| Crystal | Space group | Case | Theory | Result | measured |
|---|---|---|---|---|---|
| trigonal HgTe2Zn | P3m1 | +1.5% uniaxial strain along [0001] | PET-OMat-S (machine-learned potential) | atomic volume 33.4 A^3/atom | - |
| Ge3Si3N8 | R3 | - | PET-OMat-S (machine-learned potential) | elastic stiffness constant C44 108.6 GPa; Poisson's ratio (Voigt–Reuss–Hill average) 0.264; Vickers hardness H_V from an empirical formula 18.41 GPa; longitudinal acoustic velocity (polycrystalline average) 9.082 km s⁻¹; polycrystalline transverse sound velocity 5.146 km s⁻¹; Θ_D (elastic) 773.8 K | - |
| trigonal S3SeZr2 | P3m1 | - | PET-OMat-S+D3(BJ) (machine-learned potential) | elastic stiffness constant C44 14.40 GPa | - |
| rhombohedral S | R-3 | - | HSE06@PBE | calculated band gap 2.91 eV | S (Fddd): band gap = 2.65 eV (direct) |